DFT results

At the ωB97M-V/SMD//B3LYP-D4 level, the SiH2(SiH2)5 + HF2⁻ reaction in water (Si-Si cleavage at SiH2-SiH2, ring cluster model of a-Si) (3 extra explicit H2O, [etchant] = 1 M, associative pathway) (remark: this method missed its lab check; no saddle was found, so a constrained structure stands in for it) shows an electronic energy of the second transition state (Si–Si bond breaking) with respect to the isolated reactants of 32.9 kJ mol⁻¹.
According to ωB97M-V/SMD//B3LYP-D4, the cleavage of the Si–Cl bond in Si(SiH3)3–Cl (a cluster model of halogen-etched silicon) by H3PO4 in aqueous solution (3 extra explicit H2O, [etchant] = 1 M, associative pathway) (remark: this method missed its lab check; no saddle was found, so a constrained structure stands in for it) has an electronic energy of TS2 (Si-Cl bond cleavage) relative to the separated reactants of -19.4 kJ mol⁻¹.
At the ωB97M-V/SMD//B3LYP-D4 level, cleavage of Ge–O in Ge(GeH3)3–OGeH3 by H3PO4 (aq.), native Ge oxide cluster model (3 extra explicit H2O, [etchant] = 1 M, associative pathway) (remark: this method missed its lab check; no saddle was found, so a constrained structure stands in for it) shows an electronic energy of TS2 (Ge-O bond cleavage) relative to the separated reactants of -38.7 kJ mol⁻¹.